Computed values

At the DFT-LDA level, Mg3ZnZr4Bi4 (I4mm) (remark: doubtful: it includes the strain energy of another functional's geometry) shows a mixing enthalpy with respect to P4/nmm MgZrBi and P4/nmm ZnZrBi of 10.15 meV per atom.